DFT results

1. tetragonal SnTiO3 [P4mm]: WC directionally averaged hole effective mass (harmonic mean) 0.465 m0
2. TiSTe [I212121]: AM05 directionally averaged hole effective mass (harmonic mean) 0.575 m0
3. RbKNaSb [P-3m1]: DFT-PBEsol directionally averaged hole effective mass (harmonic mean) 0.686 m0, Voigt–Reuss–Hill shear modulus 9.26 GPa, E_Hill 22.85 GPa, elastic modulus C11 30.21 GPa, elastic modulus C12 9.19 GPa
4. CsTlIn2Cl4 [P2/m]: HSE12 (remark: doubtful) directionally averaged hole effective mass (harmonic mean) 1.313 m0
5. CaPdCl6 [R-3m]: HLE17 directionally averaged hole effective mass (harmonic mean) 3.421 m0
6. Bi2Ge3O9 [P63/m], under biaxial strain of -2.4% in the (11-20) plane: rev-vdW-DF2 directionally averaged hole effective mass (harmonic mean) 1.328 m0, elastic strain energy 7.286 meV per atom, direction-averaged in-plane stress σip (positive for tension) -3.075 GPa
7. ZnBe4S2Se3 [I-4m2]: DFT-r2SCAN directionally averaged hole effective mass (harmonic mean) 0.425 m0
8. LaY3Ge2Mo2O16 [C2], under biaxial strain of -1.5% in the (010) plane: DFT-PBEsol (remark: doubtful) directionally averaged hole effective mass (harmonic mean) 3.808 m0
9. YOBr [P4/nmm]: r2SCAN+D3(BJ) directionally averaged hole effective mass (harmonic mean) 0.971 m0
10. LuHOSe [P21/m]: DFT-HSE06 (remark: doubtful) directionally averaged hole effective mass (harmonic mean) 0.723 m0
11. C3H9ClSi [P21/m], +5.4% [001]/[010] shear strain: r2SCAN+D3(BJ) (remark: doubtful) directionally averaged hole effective mass (harmonic mean) 2.179 m0
12. NaGaP [C2/m]: DFT-r2SCAN directionally averaged hole effective mass (harmonic mean) 0.596 m0